optB88-vdW gives SnTaS₂Se₂ in P3m1 a formation energy from the elements of -0.5 eV atom⁻¹.

PBE+D3(BJ) gives bulk Janus 3R-MoSSe a cell volume per atom of 18 A^3/atom.

PBEsol predicts that Hf₂WC₃ in I4/mmm (remark: without LO-TO splitting) has an ω_max(Γ) of 698 cm-1.

PBEsol gives Pb3ZrTi2O9 in Pm a formation energy from the elements of -2.5 eV atom⁻¹.

PET-OMat-S (machine-learned potential) predicts that ZrTi2N3 in P-3m1 (remark: without LO-TO splitting) has an ω_max(Γ) of 553 cm-1.

GFN1-xTB (tight binding) predicts that InGaAlAs₃ in P3m1 has a bulk modulus B of 60 GPa.

PBE+U predicts that SnV₃O₇ in P2₁/m has a cell parameter a of 6.525 Å, a b of 3.827 Å, a unit cell dimension c of 10.90 Å and a lattice parameter β (conventional cell) of 98.30 °.

WC gives a sheet of PbHgSe₂ (-0.75% biaxial strain in its plane) a CBM effective mass of 0.05 m_0.

PBEsol gives In₂AsSb in R3m (+1% uniaxial strain along [1-100]) a cell parameter a of 4.491 Å, a unit cell dimension c of 43.63 Å, a calculated density of 5.615 g cm⁻³, an average nearest-neighbour interatomic distance of 2.700 Å, a minimum distance from In to its nearest neighbors of 2.633 Å and a maximum first-shell In–neighbour separation r_max of 2.830 Å.

GW (G₀W₀@LDA) gives GeSiO₄ in F4̄3m (at 1.5 GPa) a calculated minimum direct band gap of 7.768 eV.

r2SCAN predicts that In₃AlO₆ in R3 (+1.5% biaxial strain in the (11-20) plane, other dimensions held) has a CBM effective mass of 0.23 m_0.

PBE predicts that rock-salt InSb in Fm-3m (+1% uniaxial strain along [111]) (remark: doubtful: the k-mesh, or the interpolation on it, may be too coarse) has a density of states within about 0.2 eV of the Fermi energy of 0.615 states/eV per atom and a mean carrier speed at the Fermi energy of 9.968 10⁵ m/s.